formula; symmetry; method; remark; result
Cu2HgSiTe2Se2; Fmm2; r2SCAN+rVV10; -; "electron density of states mass 0.16 m_e; effective density of conduction states at 300 K 1.5e+18 per cm³; distance to the next conduction band 1.86 eV; hole mass 0.74 m_e; hole density of states mass 1.3 m_e; effective density of valence states at 300 K 3.7e+19 per cm³"
Ga2Se2S; I4_1md, #109; r2SCAN+rVV10; -; "electron mass (in the ab plane) 0.42 m_e; electron mass (along c) 0.45 m_e"
C5H9DyN2O8; C222_1, #20; r2SCAN+rVV10; -; density 2.53 g/cm³
In3Pd4Hf2; P-3m1, #164; r²SCAN; -; "nearest neighbours (Hf–Pd) 2.75 Å; nearest neighbours (Pd–In) 2.76 Å"
CrCa3N3; Cmcm, #63; r²SCAN; -; largest spin moment within a sphere 0.71 μB
Rb3K5Br8; R-3m; r2SCAN+rVV10 shifted to the HSE06 gap; -; "onset of direct absorption at 1 per μm 5.61 eV; calculated onset above band gap 0.01 eV; onset of direct absorption at 10 per μm 6.37 eV; direct absorption at 589 nm 0.00 per μm; efficiency of an ideal solar cell 0.5 μm thick by direct absorption 0.0 %"
AuRhFe2; I4/mmm, #139; r²SCAN; -; "permittivity at 633 nm (ε1) -7.3; permittivity at 633 nm (ε2) 29"
Rb3Cr2NpSe6; C2/m; r2SCAN+rVV10; -; "electron mass (at 19° from [10−1]) 1.8 m_e; electron mass (along b) 2.6 m_e; electron mass (at 8° from [101]) 5.1 m_e"
UPd2K2S4; C2/m, #12; r²SCAN; -; net moment 0.00 μB/atom
C6H13Cl2Fe2NO11; Cc, #9; r2SCAN+U+rVV10; -; "elastic constant (C11) 23.0 GPa; elastic constant (C12) 13.0 GPa; elastic constant (C13) 13.0 GPa; elastic constant (C22) 28.4 GPa; elastic constant (C23) 23.5 GPa; elastic constant (C33) 37.5 GPa"
C16H14Br2N2O2; P2_1/c, #14; r2SCAN+rVV10; -; "electron density of states mass 3.8 m_e; effective density of conduction states at 300 K 1.9e+20 per cm³; distance to the next conduction band 0.00 eV; hole mass 5.6 m_e; hole density of states mass 4.5 m_e; effective density of valence states at 300 K 2.4e+20 per cm³"
Hf3C2; R-3m, #166; r²SCAN; -; mean interband ε2 from 800 to 2500 nm 22
RuCs2Br5Cl; I4mm, #107; HSE; -; calculated band gap 1.67 eV
pyrite-type PtBi2; Pa-3; r2SCAN+rVV10; -; "electrons per atom (filled shells, Pt 5d) 9.0; band centre from the Fermi level (filled shells, Pt 5d) -3.50 eV; electrons per atom (filled shells, Bi 6s) 1.8; band centre from the Fermi level (filled shells, Bi 6s) -10.98 eV; electrons per atom (filled shells, Bi 6p) 3.1; band centre from the Fermi level (filled shells, Bi 6p) -3.05 eV"
TlInICl; R3m; r2SCAN+rVV10; -; "nearest neighbours (In–Cl) 3.17 Å; nearest neighbours (Tl–Cl) 3.21 Å; nearest neighbours (In–I) 3.41 Å"
Bi6PtBa2; P-3m1, #164; r2SCAN+rVV10; -; "quadrupole coupling size (Bi) 356 MHz; highest NQR line (Bi) 55.6 MHz"
TmDyNa2S4; P2/m, #10; r²SCAN; 4f levels left out; calculated least direct gap 2.69 eV
Sn3Ni12Mo; P4/mmm, #123; r²SCAN; -; "plasma frequency 2.26 eV; rms Fermi velocity 2.09 ×10⁵ m/s; resistivity times mean free path 22.4 ×10⁻¹⁶ Ω m²; lowest plasma frequency 1.61 eV; highest plasma frequency 2.52 eV; resistivity times mean free path along best axis 17.9 ×10⁻¹⁶ Ω m²"
Cs2KCuF6; Fm-3m; r²SCAN; -; "gap slope with pressure 13.3 meV/GPa; calculated gap slope with log volume -0.55 eV; calculated least direct gap slope with log volume -0.55 eV; log moment slope with log volume 0.03; hydrostatic bulk modulus 41.0 GPa"
InAg6La2; P-3m1, #164; r²SCAN; -; "field gradient Vzz (In) 6.14 ×10²¹ V/m²; field gradient's asymmetry (In) 0.00; quadrupole coupling size (In) 115 MHz; highest NQR line (In) 19.1 MHz"
AuNb3N; Cmcm, #63; r²SCAN; -; "absorption of a small sphere in water (400 to 700 nm) 12 μm²/μm³; absorption of a small sphere in water (700 to 1350 nm) 4.0 μm²/μm³"
Co2P5O16; P2/c, #13; r2SCAN+U; -; "bulk over shear modulus 1.24; longitudinal sound speed 5.92 km/s; transverse sound speed 3.69 km/s; mean sound speed 4.07 km/s; Debye temperature 520 K; minimum lattice thermal conductivity 1.4 W/(m K)"
WBaF5; C2/c, #15; r2SCAN+U; -; sizes of spin moments (with spin-orbit coupling, W) 1.44 μB
ZnHgTe2; P-4m2, #115; r2SCAN+rVV10; -; "hole mass (in the ab plane) 0.38 m_e; hole mass (along c) 0.48 m_e"